La2Mg2Al15 (R-3m) by r2SCAN => single-crystal elastic constant C11 132 GPa, single-crystal elastic constant C12 51.5 GPa, single-crystal elastic constant C13 46.8 GPa, single-crystal elastic constant C33 129 GPa, single-crystal elastic constant C44 27.4 GPa, single-crystal elastic constant C14 -2.1 GPa